Computed values

With rVV10, we obtain for Ba2PtCu (space group R3m) (remark: doubtful: it includes the strain energy of another functional's geometry) a formation energy from the elements of -0.48 eV/atom.

Calculations on BaZnO2 (space group R-3m) with RS-DDH yield an onset of the high-absorption region (α ≥ 10/μm) of 5.836 eV, an optical reflectance for 589 nm light of 6.871 %, a refractive index at 589 nm of 1.710, an Im(ñ) at 589 nm of 0.000, a refractive index at 193 nm of 2.097 and an Im(ñ) at 193 nm of 0.509.